First-principles data

Q: What does PBEsol give for Zn4CdMgSe2Te4 in C222 (strained +2.4% in shear between [100] and [010]) (remark: without LO-TO splitting)?
A: The top optical phonon is 287 cm⁻¹.